Calculated properties

Formula  Space group  System  Method  Result
Mg₂InBi  No. 59  (001) surface plane, 10.5 Å thick layer  DFT-LDA  work function 3.6 eV
ZrTaC₂  No. 166  neutral B interstitial defect, cell size N_atoms = 32  DFT (r2SCAN)  largest shift of a host atom 0.437 Å
CaCu2O3  Pmmn  Ta substituting for Ca, 1 in 8  r²SCAN+SOC  density of states within about 0.4 eV of the Fermi level 0.334 states/eV per atom
Sr2AgPdNi7Au  P-6m2  -  PBEsol+SOC  magnetic moment 0.2 μB per atom